Computed values

Within r2SCAN, corrected for spin-orbit coupling, Bi$_{2}$Ge$_{3}$O$_{9}$ [P6$_{3}$/m, #176] is found to have an E$_{f}$ of -1.58 eV/atom.